Task: estimate the LDA result for an orthorhombic OsTe2(010) slab (space group Pnnm, #58) (6.4 Å thick).
Answer: EA 4.97 eV

Task: estimate the HISS result for a freestanding sheet of rhombohedral Li2HfCl6 (space group R-3, #148) (2-layer-thick film).
Answer: EA 3.28 eV

Q: What does r²SCAN give for an orthorhombic GaAl2As3(110) slab (space group Cmc2_1, #36) (12.0 Å thick)?
A: The EA is 3.74 eV.

Q: What does r²SCAN give for an orthorhombic BaSr2O3(100) slab (space group Immm, #71) (3.7 Å thick)?
A: The EA is 0.92 eV.

Task: estimate the sX-LDA result for a (101)-cut slab of BaCaAsF (~8 Å thick, indexed on the ordered crystal's axes, outermost Ca replaced by Pb).
Answer: EA 2.88 eV

Task: estimate the optPBE-vdW result for a trigonal Pd2TeSe6(11-20) slab (space group P-31m, #162) (13.4 Å thick).
Answer: EA 5.09 eV

Q: What does rVV10 give for a freestanding sheet of monoclinic ZrSnS4 (space group P2_1/m, #11) (layer number N = 1)?
A: The EA is 5.49 eV.

Q: What does r²SCAN give for a trigonal In2Ga2AsSb3(11-20) slab (space group P3m1, #156) (11.0 Å thick)?
A: The EA is 4.01 eV.

Task: estimate the r²SCAN result for a hexagonal YScCS(11-20) slab (space group P6_3mc, #186) (8.9 Å thick).
Answer: EA 3.30 eV

Q: What does mBEEF give for the (110) surface of Hg2STe (space group I-42d) (6.6 Å film)?
A: The EA is 4.56 eV.

Q: What does r²SCAN give for a cubic NbSeI(001) slab (space group F-43m, #216) (10.7 Å thick)?
A: The EA is 4.39 eV.

Task: estimate the BEEF-vdW result for a freestanding sheet of monoclinic In8TeS2Se5 (space group Pm, #6) (2-layer-thick film) (remark: doubtful).
Answer: EA 4.65 eV

Q: What does r²SCAN give for the (001) surface of GeSi2 (space group Pmna) (11.0 Å film, hydrogen-capped)?
A: The EA is 3.70 eV.

Task: estimate the PBEsol result for a tetragonal SrCu2SiS4(100) slab (space group I-42m, #121) (12.3 Å thick).
Answer: EA 3.27 eV

When CdTe (cubic, F-43m) is measured, the electron affinity is 4.28 eV.
Task: estimate the HLE17 result for an orthorhombic CdTe(010) slab (space group Pbca, #61) (13.8 Å thick).
Answer: EA 4.75 eV

Task: estimate the SCAN+rVV10 result for an orthorhombic CaMg2S3(010) slab (space group Immm, #71) (13.5 Å thick).
Answer: EA 1.77 eV